TiSi₂GeO₈ (P1̄), at 16 GPa | PET-OMAD-S (machine-learned potential) | average volume per atom 8.3 Å³ per atom